Computed values

HfSi₂O₆ (space group C222, #21) was studied in PBEsol (remark: doubtful), where its harmonic average of the effective mass of holes over crystal directions equals 1.971 m_e.